DFT results

Cu2HfIn (No. 225) by DFT (r2SCAN) (remark: not checked against measurements) → (ħω_p)² 31.2 eV²
rearranged form of amorphous InGaZnO4 with OH, after replacing 3.4 OH per nm² by Br, reaction OH(surface) + 1/2 Br2(g) → Br(surface) + 1/2 O2(g) + 1/2 H2(g), 1.16 nm² cell by HSE06//r²SCAN+rVV10 (remark: not checked against measurements; a rebuilt layer, which a real surface needn't reach; one patch of a glass that a learned potential made) → mean differential reaction energy over the range from zero to this coverage 1.25 eV
the gas-phase reaction MoOF4 + NH3 → MoOF3(NH2) + HF by transition-state theory on ωB97M(2)//PBE0-D3(BJ) (remark: not checked against measurements; the barrier from the reactants' complex may be much higher) → log10 of the effective first-order rate constant in s⁻¹ for 100 Pa of coreactant at 200 °C -6.1, log10 of the effective first-order rate constant in s⁻¹ for 100 Pa of coreactant at 300 °C -4.6, log10 of the effective first-order rate constant in s⁻¹ for 100 Pa of coreactant at 400 °C -3.5
vapor-phase conversion of SiH2I2 and SiH3N(CH3)2 into SiHI2N(CH3)2 and SiH4 by exchange of ligands by ωB97X-D3(BJ) → ΔS_rxn at 298 K and 1 bar -23.4 J/(mol K), reaction zero-point energy change ΔE_ZPE -2.8 kJ mol⁻¹